PBEsol+DMFT run on FeRuNi₂Au₄ in #99, (1,1) superlattice finished: largest long-lived d-shell local moment in the paramagnetic state = 2.542 Bohr magnetons, maximum equal-time d-shell moment = 2.747 Bohr magnetons